compound & space group & system & theory & volume [Å³/atom] \\
\hline
CoPdNi & P3m1 & -1% biaxial strain in the (11-20) plane & DFT (PBE) & 12.4 \\